DFT results

[MACE-MPA-0 (machine-learned potential)] Cu2GaAlO4 (space group P-3m1), +1.2% biaxial strain in the (10-10) plane: lowest zone-centre optic mode frequency (negative when imaginary) = 64.33 1/cm
[DFT (LDA)] TiCu (space group P4/nmm), -3% biaxial strain in the (001) plane: lowest zone-centre optic mode frequency (negative when imaginary) = 198.3 1/cm
[rVV10] α-SnS (space group Pnma, #62), +1.2% isotropic strain within the (100) plane: lowest zone-centre optic mode frequency (negative when imaginary) = 37.70 1/cm
[GFN1-xTB (tight binding)] InAlPAs (space group R3m, #160), -2% isotropic strain within the (0001) plane: lowest zone-centre optic mode frequency (negative when imaginary) = -26.15 1/cm
[PET-OMat-S (machine-learned potential)] HfWO4 (space group Pc): lowest zone-centre optic mode frequency (negative when imaginary) = 104.0 1/cm
[DFT-PBE] AsSbO4 (space group Pnna, #52): lowest zone-centre optic mode frequency (negative when imaginary) = -78.53 1/cm
[DFT-PBE] WC-type NbN, [0001] axis strained uniaxially by -1%: lowest zone-centre optic mode frequency (negative when imaginary) = 517.2 1/cm
[r²SCAN+D3(BJ)-ATM] cubic perovskite CsMgF3: lowest zone-centre optic mode frequency (negative when imaginary) = 161.5 1/cm, mean electronic dielectric constant ε_∞ = 2.380, static refractive index n(0) averaged over directions = 1.543, n_e − n_o = 0.000
[SevenNet-l3i5 (machine-learned potential)] tungsten molybdenum chromium nitride (WMoCrN3) (space group R32, #155): lowest zone-centre optic mode frequency (negative when imaginary) = -97.55 1/cm
[SevenNet-0 (machine-learned potential)] delta-WN, [1-100] axis strained uniaxially by +0.8%: lowest zone-centre optic mode frequency (negative when imaginary) = 304.8 1/cm
[DFT-PBEsol] Ga3As2Sb (space group Imm2, #44), -1% isotropic strain within the (100) plane: lowest zone-centre optic mode frequency (negative when imaginary) = 57.73 1/cm
[PET-OMAD-S (machine-learned potential)] cadmium lithium germanide (Cd2LiGe) (space group F-43m, #216): lowest zone-centre optic mode frequency (negative when imaginary) = 78.15 1/cm
[DFT-PBE] TiW intermetallic (space group Cmmm, #65), [010], [100] shear strain component = +3.6%: lowest zone-centre optic mode frequency (negative when imaginary) = 144.5 1/cm
[CHGNet 0.3.0+D3(BJ) (machine-learned potential)] Sb2O3 (space group Fd-3m): lowest zone-centre optic mode frequency (negative when imaginary) = 40.72 1/cm
[SevenNet-l3i5 (machine-learned potential)] nickel aluminum selenide (Ni2AlSe2) (space group I4/mmm, #139): lowest zone-centre optic mode frequency (negative when imaginary) = -49.17 1/cm
[DFT-PBE] Hg2SeTe (space group P3m1, #156): lowest zone-centre optic mode frequency (negative when imaginary) = 18.39 1/cm